Calculated properties

## Sr3TaN3 (space group Cmcm)
vdW-DF2 results
theoretical electronic band gap: 1.13 eV